Calculated properties

- Si(100)-(2×1), with one F on each dimer atom, O atom (in C2H4O2; bonded to H and C) of reacted acetic acid (inserted into a surface Si-Si bond), coverage 0.85 per nm²: PBEsol ΔSCF on r²SCAN+rVV10 geometries (remark: other products may be lower) core-level O 1s binding energy (from the vacuum level of the adsorbate-free surface, calibrated to one measured line) 539.13 eV
- non-crystalline HfO₂ carrying 6.7 OH per nm² of surface, surface O atom (bonded to H and 2 Hf, and to Zr of the adsorbate; 2.2 Å below the adsorbate-free surface's top heavy atom) beside intact adsorbed ZrCl4, coverage 0.84 per nm²: r²SCAN ΔSCF on r²SCAN+rVV10 geometries (remark: its lab check passed, but had no case like this; one small patch, and a learned potential made the glass; a bond of the surface opens) core-level O 1s binding energy (from the vacuum level of the adsorbate-free surface, calibrated to one measured line) 536.64 eV, core-level O 1s binding-energy shift (relative to the substrate's own line) 2.29 eV, initial-state part of the O 1s shift (relative to the substrate's own line) 1.47 eV, final-state (screening) part of the O 1s shift (relative to the substrate's own line) 0.82 eV